When Cu2Ga3 (P-3m1) (+0.75% uniaxial strain along [0001]) is calculated with AM05, the density of states within about 0.2 eV of the Fermi level is 0.372 states/eV per atom, the energy relative to the unstrained cell is 0.390 meV/atom and the uniaxial stress, positive in tension is 1.035 GPa. When SnZnZr4 (I422) is calculated with r²SCAN, the density of states within about 0.2 eV of the Fermi level is 0.995 states/eV per atom, the Drude plasma energy (mean over directions) is 3.139 eV, the Drude plasma energy (in the basal plane) is 2.466 eV, the Drude plasma energy (along c) is 4.171 eV, the resistivity times mean free path, ρλ (mean over directions) is 16.70 10⁻¹⁶ Ω m² and the resistivity times mean free path, ρλ (in the basal plane) is 23.57 10⁻¹⁶ Ω m². When BaMn2Sn2 (I4/mmm) is calculated with GGA-PBEsol, the density of states within about 0.2 eV of the Fermi level is 0.408 states/eV per atom and the largest spin moment on one atom is 3.602 μB. When Ga2N2NbZr3 (P3m1) (lattice fixed to that of Ti3NbGa2N2) is calculated with AM05, the density of states within about 0.2 eV of the Fermi level is 0.407 states/eV per atom. When YIn2S3 (P-3m1) is calculated with r²SCAN, the density of states within about 0.2 eV of the Fermi level is 0.372 states/eV per atom, the shear modulus (Hill average) is 21.03 GPa, the Young's modulus (Hill average) is 55.11 GPa, the elastic constant C11 is 81.03 GPa, the elastic constant C12 is 28.01 GPa and the elastic constant C13 is 33.85 GPa. When CdCuOS (P4/nmm) (biaxially strained by +1.5% in the (100) plane) is calculated with r²SCAN, the density of states within about 0.2 eV of the Fermi level is 0.242 states/eV per atom, the energy relative to the unstrained cell is 2.027 meV/atom and the mean in-plane stress, positive in tension is 1.522 GPa. When Rh3TaTi4 (P4/mmm) (lattice fixed to that of Ti4TaCu3) is calculated with r²SCAN+rVV10, the density of states within about 0.2 eV of the Fermi level is 0.954 states/eV per atom. We ran OFR2 on Co2CuNb3 (P-3m1) (+2% strain applied along the [11-20] axis) and found that its density of states within about 0.2 eV of the Fermi level is 0.860 states/eV per atom, its energy relative to the unstrained cell is 3.383 meV/atom and its uniaxial stress, positive in tension is 3.957 GPa.